Calculations on Cs2Ga2As2O in C2/m (+2.25% shear strain between [100] and [010]) with PBE0 (remark: without LO-TO splitting) yield a highest zone-center phonon of 650 cm-1.